Computed values

Within rev-vdW-DF2, monoclinic Sb₆Se₆TeS₂ (Cm, no. 8) is found to have an alloy formation enthalpy from the R3m parent compounds Sb₂Se₂Te and Sb₂Se₂S of 3.590 meV atom⁻¹.